First-principles data

When Sn on the Ta site in Ta2N [P-31m] (chemical potentials bounded by the elemental phases or spontaneous vacancy formation, competing compounds not considered) is calculated with optB86b-vdW on r2SCAN geometries (remark: not checked against measurements), the E_sol(Sn), Ta-rich, μ_Sn = E_bulk(Sn) is 3.63 eV and the E_sol(Sn), N-rich, μ_Sn = E_bulk(Sn) is 2.08 eV.
When Ru on the Nb site in NbB2 [P6/mmm] is calculated with r2SCAN (remark: not checked against measurements; the ideal crystal is unstable in this method), the heat of solution of ruthenium (references: bulk Ru and bulk Nb) is 2.41 eV.
We ran HSE06 on r2SCAN geometries on amorphous CaMgSi2O6 with one added Ni atom (q = +3 e, Fermi level in mid-gap, arithmetic mean over the global-minimum sites of the cells) (remark: not checked against measurements; a learned potential made the glass; an electronic state is unsure) and found that its solution energy (atomic Ni reference) is 0.37 eV.
When an extra Ir atom in amorphous HfSiO4 (charge +1, Fermi level at mid-gap, mean over cells' lowest sites) is calculated with r2SCAN+rVV10 on r2SCAN geometries (remark: not checked against measurements; a learned potential made the glass), the solution energy referenced to bulk Ir is 3.44 eV and the solution energy (atomic Ir reference) is -4.14 eV.
When one He atom in hydrogenated amorphous carbon (a-C:H) with 36% H (modelled as C96H54) (at one cell's lowest site, centred 2.37 Å from the nearest atom of the undisturbed glass, closest contact He to H 2.40 Å) is calculated with r2SCAN+rVV10 (remark: not checked against measurements; the glass is a bond-switching model), the ΔE_sol (free gas → dissolved state, negative if exothermic) is 0.00 eV and the zero-point energy correction to the solution energy is 0.03 eV.
We ran r2SCAN on Cl at an interstitial site in CoAl [Pm-3m] (lowest-energy site, Cl coordinated by 4 Co and 2 Al, relative to gas-phase Cl2) (remark: not checked against measurements; run without spin, though r2SCAN would give the crystal moments; the small cell strains the interstitial, raising its energy) and found that its E_sol (no ZPE) is 7.70 eV and its zero-point-corrected energy of solution ΔE_sol is 7.76 eV.
We ran PBEsol on r2SCAN geometries on Ni on the Ti site in Ti5Si3 [P63/mcm] (energetically preferred site among the inequivalent ones) (remark: not checked against measurements; a lower electronic state may exist) and found that its heat of solution of nickel (references: bulk Ni and bulk Ti) is 0.89 eV.
When amorphous W64B20N16 with one added Rh atom (geometry-optimized from the largest cavities, site average) is calculated with PBEsol on r2SCAN geometries (remark: not checked against measurements; a learned potential made the glass), the solution energy referenced to bulk Rh is 0.10 eV.
We ran r2SCAN+rVV10 on r2SCAN geometries on one extra Mo atom in 7% F fluorosilicate glass (SiOF) (q = +2 e, Fermi level in mid-gap, arithmetic mean over the global-minimum sites of the cells) (remark: not checked against measurements; the glass is a bond-switching model) and found that its solution energy referenced to bulk Mo is 5.23 eV and its solution energy (atomic Mo reference) is -0.76 eV.
We ran DD-PBE0 on r2SCAN geometries on amorphous Al2O3 with one added Y atom (q = +3 e, Fermi level in mid-gap, arithmetic mean over the global-minimum sites of the cells) (remark: not checked against measurements; a learned potential made the glass; the glass settled further in some cells) and found that its solution energy (atomic Y reference) is -9.22 eV.
When O at an interstitial site in HfN [Fm-3m] (most favorable position, O surrounded by 4 Hf and 4 N atoms, supplied by H2O decomposition with H2 evolution) is calculated with r2SCAN (remark: not checked against measurements), the E_sol (no ZPE) is 1.67 eV and the zero-point-corrected energy of solution ΔE_sol is 1.50 eV.
We ran r2SCAN on Ru at an interstitial site in Ta [Im-3m] (remark: not checked against measurements) and found that its solution energy of Ru relative to bulk Ru is 2.92 eV.